Calculated properties

At the r2SCAN level, MgScZr2N4 [Imma] shows an unscreened plasma frequency of 4.78 eV, a Fermi-surface rms average of v_F of 8.04 ×10⁵ m/s, a ρλ of 17.4 ×10⁻¹⁶ Ω m², a lowest plasma frequency ω_p of 4.49 eV, a maximum plasma energy ħω_p of 4.97 eV and a resistivity scaling figure of merit ρλ for the best axis of 16.4 ×10⁻¹⁶ Ω m².
At the r2SCAN level, ScMnCoB2 [I-4m2] shows an unscreened plasma frequency of 3.35 eV, a Fermi-surface rms average of v_F of 3.33 ×10⁵ m/s, a ρλ of 15.7 ×10⁻¹⁶ Ω m², a lowest plasma frequency ω_p of 2.46 eV, a maximum plasma energy ħω_p of 3.72 eV and a resistivity scaling figure of merit ρλ for the best axis of 13.1 ×10⁻¹⁶ Ω m².
At the r2SCAN level, La2Ni4PdSb3 [P-4m2] shows an unscreened plasma frequency of 3.02 eV, a Fermi-surface rms average of v_F of 3.21 ×10⁵ m/s, a ρλ of 18.9 ×10⁻¹⁶ Ω m², a lowest plasma frequency ω_p of 1.69 eV, a maximum plasma energy ħω_p of 3.50 eV and a resistivity scaling figure of merit ρλ for the best axis of 14.5 ×10⁻¹⁶ Ω m².
At the r2SCAN+rVV10 level, Cu2GaTe2Se [Cc] shows an unscreened plasma frequency of 2.76 eV, a Fermi-surface rms average of v_F of 4.14 ×10⁵ m/s, a ρλ of 28.5 ×10⁻¹⁶ Ω m², a lowest plasma frequency ω_p of 2.32 eV, a maximum plasma energy ħω_p of 3.23 eV and a resistivity scaling figure of merit ρλ for the best axis of 20.2 ×10⁻¹⁶ Ω m².
According to r2SCAN, RhSe2 [Pnma] has an unscreened plasma frequency of 0.72 eV, a Fermi-surface rms average of v_F of 1.57 ×10⁵ m/s, a ρλ of 163 ×10⁻¹⁶ Ω m², a lowest plasma frequency ω_p of 0.64 eV, a maximum plasma energy ħω_p of 0.77 eV and a resistivity scaling figure of merit ρλ for the best axis of 143 ×10⁻¹⁶ Ω m².
According to r2SCAN+rVV10, Ca8Bi3Sb3 [C2] has an unscreened plasma frequency of 1.90 eV, a Fermi-surface rms average of v_F of 2.48 ×10⁵ m/s, a ρλ of 38.8 ×10⁻¹⁶ Ω m², a lowest plasma frequency ω_p of 1.78 eV, a maximum plasma energy ħω_p of 2.00 eV and a resistivity scaling figure of merit ρλ for the best axis of 34.0 ×10⁻¹⁶ Ω m².
According to r2SCAN, Co4PdIn5 [P4/mmm] has an unscreened plasma frequency of 2.91 eV, a Fermi-surface rms average of v_F of 3.33 ×10⁵ m/s, a ρλ of 21.7 ×10⁻¹⁶ Ω m², a lowest plasma frequency ω_p of 2.29 eV, a maximum plasma energy ħω_p of 3.18 eV and a resistivity scaling figure of merit ρλ for the best axis of 18.3 ×10⁻¹⁶ Ω m².
At the r2SCAN level, AgAl7 [P-1] shows an unscreened plasma frequency of 8.72 eV, a Fermi-surface rms average of v_F of 11.3 ×10⁵ m/s, a ρλ of 7.83 ×10⁻¹⁶ Ω m², a lowest plasma frequency ω_p of 8.64 eV, a maximum plasma energy ħω_p of 8.80 eV and a resistivity scaling figure of merit ρλ for the best axis of 7.68 ×10⁻¹⁶ Ω m².
At the r2SCAN level, BaCaGa2Si2 [P63/mmc] shows an unscreened plasma frequency of 3.36 eV, a Fermi-surface rms average of v_F of 4.72 ×10⁵ m/s, a ρλ of 21.7 ×10⁻¹⁶ Ω m², a lowest plasma frequency ω_p of 2.84 eV, a maximum plasma energy ħω_p of 3.59 eV and a resistivity scaling figure of merit ρλ for the best axis of 19.1 ×10⁻¹⁶ Ω m².
At the r2SCAN level, Ca3Pd4Ga2 [C2/m] shows an unscreened plasma frequency of 4.64 eV, a Fermi-surface rms average of v_F of 6.27 ×10⁵ m/s, a ρλ of 15.5 ×10⁻¹⁶ Ω m², a lowest plasma frequency ω_p of 2.80 eV, a maximum plasma energy ħω_p of 6.46 eV and a resistivity scaling figure of merit ρλ for the best axis of 8.90 ×10⁻¹⁶ Ω m².
At the r2SCAN level, Ba2Rh5Ge4 [Fmmm] shows an unscreened plasma frequency of 3.06 eV, a Fermi-surface rms average of v_F of 3.70 ×10⁵ m/s, a ρλ of 21.3 ×10⁻¹⁶ Ω m², a lowest plasma frequency ω_p of 1.89 eV, a maximum plasma energy ħω_p of 4.46 eV and a resistivity scaling figure of merit ρλ for the best axis of 11.0 ×10⁻¹⁶ Ω m².
At the r2SCAN level, V3SnN [Cmcm] shows an unscreened plasma frequency of 2.25 eV, a Fermi-surface rms average of v_F of 2.40 ×10⁵ m/s, a ρλ of 25.7 ×10⁻¹⁶ Ω m², a lowest plasma frequency ω_p of 0.99 eV, a maximum plasma energy ħω_p of 3.35 eV and a resistivity scaling figure of merit ρλ for the best axis of 12.0 ×10⁻¹⁶ Ω m².